Calculated properties

[transition-state theory on rev-vdW-DF2//r²SCAN+rVV10] OH-terminated monoclinic HfO2(-111) (2.3 terminal and 2.3 bridging OH nm⁻²), reaction O-H* + Hf(NMe2)4 → O-Hf(NMe2)3* + HNMe2 (Hf(NMe2)4 = tetrakis(dimethylamido)hafnium) at a full inhibitor layer of aniline (bound by aniline + OH* → C6H6N* + H2O; 4.6 per nm²), less one molecule per cell,, 10 Pa gas pressure, 1.31 nm² cell (remark: not checked against measurements; a higher saddle may lie on the way; from a constrained structure, not a true saddle; with estimated vibrations): Ea(from adsorbed state, 250 °C) in the Arrhenius rate law = 3.66 eV, log10(k/s⁻¹) from the adsorbed state at 250 °C = -28.8, log10 of the reactive sticking probability at 250 °C = -43.1
[transition-state theory on r²SCAN+rVV10] pristine TiN(100), reaction [CH3O]* + Ru(tmm)(CO)3 → [CH3O]Ru(tmm)(CO)2* + CO (Ru(tmm)(CO)3 = tricarbonyl(trimethylenemethane)ruthenium) at a full inhibitor layer of trimethoxy(phenyl)silane (bound by SiPh(OMe)3 → SiC8H11O2* + CH3O*; 1.1 per nm²), 10 Pa gas pressure, 1.78 nm² cell (remark: not checked against measurements; from a constrained structure, not a true saddle; with estimated vibrations): Ea(from adsorbed state, 250 °C) in the Arrhenius rate law = 1.90 eV, log10 of the forward prefactor in s⁻¹ at 250 °C, with the adsorbed state as the initial state = 13.1, log10(k/s⁻¹) from the adsorbed state at 250 °C = -5.2, base-10 logarithm of the reverse rate coefficient in s⁻¹ at 250 °C = 2.9, log10 of the reactive sticking probability at 250 °C = -16.5